Computed values

With r2SCAN meta-GGA, we obtain for CaLa2In3 (P-3m1) a crystal density of 6.07 g/cm^3, an E_compound − E_competing phases of 10 meV/atom, a cohesive energy per atom of 3.48 eV/atom and a D(E_F) of 0.57 per eV per atom.
Calculations on Ac5Ir2O12 (#12) with r2SCAN meta-GGA yield a crystal density of 8.91 g/cm^3, an E_compound − E_competing phases of -24 meV/atom and a cohesive energy per atom of 6.24 eV/atom.
Calculations on BaCaCu2O4 (#123) with r²SCAN+U yield a crystal density of 5.74 g/cm^3 and an E_compound − E_competing phases of 36 meV/atom.
With r2SCAN meta-GGA, we obtain for YTaCo4B4 (#123) a crystal density of 8.62 g/cm^3, an E_compound − E_competing phases of 40 meV/atom, a cohesive energy per atom of 6.05 eV/atom and a D(E_F) of 0.51 per eV per atom.
Calculations on Y2Pt3Cu (P63/mmc) with r2SCAN meta-GGA yield a crystal density of 12.66 g/cm^3, an E_compound − E_competing phases of 24 meV/atom, a cohesive energy per atom of 5.90 eV/atom and a D(E_F) of 0.39 per eV per atom.
Calculations on MgSn2O3 (Cmcm) with r²SCAN+rVV10 yield a crystal density of 5.38 g/cm^3, an E_compound − E_competing phases of 126 meV/atom and a cohesive energy per atom of 4.74 eV/atom.
Calculations on Ca4Te3S (R3m) with r2SCAN meta-GGA yield a crystal density of 2.94 g/cm^3, an E_compound − E_competing phases of 324 meV/atom and a cohesive energy per atom of 4.00 eV/atom.
Calculations on MnCoP (#62) with r2SCAN meta-GGA yield a crystal density of 7.10 g/cm^3, an E_compound − E_competing phases of -103 meV/atom, a cohesive energy per atom of 4.41 eV/atom and a D(E_F) of 0.29 per eV per atom.
Calculations on Li2TiV2O6 (#12) with r²SCAN+U yield a crystal density of 3.93 g/cm^3 and an E_compound − E_competing phases of 48 meV/atom.
Calculations on 2H-AgAlO2 with r2SCAN meta-GGA yield a crystal density of 6.29 g/cm^3, an E_compound − E_competing phases of -59 meV/atom and a cohesive energy per atom of 5.22 eV/atom.
Calculations on LaMg11Rh (C2/m) with r2SCAN meta-GGA yield a crystal density of 2.88 g/cm^3, an E_compound − E_competing phases of 25 meV/atom, a cohesive energy per atom of 2.32 eV/atom and a D(E_F) of 0.53 per eV per atom.
With r²SCAN+U, we obtain for MnFeGaO4 (Imma) a crystal density of 5.37 g/cm^3 and an E_compound − E_competing phases of 78 meV/atom.
In the lab, TaBe2 (Fd-3m) shows a density of 9.577 g/cm³ (X-ray density). Calculations on TaBe2 (Fd-3m) with r²SCAN+rVV10 yield a crystal density of 9.63 g/cm^3, an E_compound − E_competing phases of 33 meV/atom, a cohesive energy per atom of 5.58 eV/atom and a D(E_F) of 0.41 per eV per atom.
With r²SCAN+U, we obtain for NiMnO2F2 (Cmmm) a crystal density of 5.02 g/cm^3 and an E_compound − E_competing phases of 104 meV/atom.
With r²SCAN+rVV10, we obtain for YScSe3 (#62) a crystal density of 5.14 g/cm^3, an E_compound − E_competing phases of 6 meV/atom and a cohesive energy per atom of 5.41 eV/atom.
Calculations on TlThVTe5 (Pmma) with r2SCAN meta-GGA yield a crystal density of 7.00 g/cm^3, an E_compound − E_competing phases of 82 meV/atom, a cohesive energy per atom of 3.79 eV/atom and a D(E_F) of 0.22 per eV per atom.